{"compound": "SrLu₂O₄", "space_group": "I4₁/amd", "system": "Cl_O center, on 1 of 16 sublattice sites", "method": "HSE06 hybrid DFT", "remark": "doubtful: it includes the strain energy of another functional's geometry", "energy of substitution [eV]": 4.29}
{"compound": "beta-PbO₂", "space_group": "P4₂/mnm", "system": "S_O center, on 1 of 16 sublattice sites", "method": "LAK", "remark": "doubtful: it includes the strain energy of another functional's geometry", "energy of substitution [eV]": 2.47}
{"compound": "SrWO₄", "space_group": "C2/c", "system": "Rh_W center, on 1 of 4 sublattice sites", "method": "HSE06 hybrid DFT", "energy of substitution [eV]": 9.29}
{"compound": "Sn₂Si₂Ge₃", "space_group": "Cm", "system": "In_Sn center (site 2 of 4), on 1 of 12 sublattice sites", "method": "PET-OMAD-S (machine-learned potential)", "energy of substitution [eV]": 0.35}
{"compound": "Mg₂SiO₄", "space_group": "P3̄m1", "system": "H_O center (site 1 of 2), on 1 of 24 sublattice sites", "method": "MACE-MPA-0 (machine-learned potential)", "energy of substitution [eV]": 6.03}
{"compound": "SrSnO₃", "space_group": "R3̄c", "system": "Pb_Sn center, on 1 of 8 sublattice sites", "method": "MACE-MPA-0 (machine-learned potential)", "energy of substitution [eV]": 2.64}
{"compound": "Ca2Ir3RhP4", "space_group": "C222", "system": "As substituting for P (site 1 of 3), 1 in 12", "method": "r²SCAN+SOC", "remark": "doubtful: it includes the strain energy of another functional's geometry", "energy of substitution [eV]": 0.88}
{"compound": "Cs2Rb2HgBi2", "space_group": "R-3m", "system": "Te substituting for Bi, 1 in 8", "method": "HSE06 hybrid DFT", "energy of substitution [eV]": -0.70}
{"compound": "AgCuHgGeS₄", "space_group": "I4̄", "system": "Cl_S center, on 1 of 16 sublattice sites", "method": "DFT (PBEsol)", "energy of substitution [eV]": 0.41}
{"compound": "MnFe₄B₂P", "space_group": "Fmmm", "system": "Ni_Mn center, on 1 of 4 sublattice sites", "method": "DFT (PBEsol)", "energy of substitution [eV]": 0.08}
{"compound": "ZnCrAlS₄", "space_group": "Imma", "system": "Pb_Al center, on 1 of 4 sublattice sites", "method": "r²SCAN+rVV10", "energy of substitution [eV]": 3.44}
{"compound": "La2Ni3CuAs4", "space_group": "P-4m2", "system": "Li substituting for Cu, 1 in 4", "method": "DFT (PBEsol)", "energy of substitution [eV]": -0.68}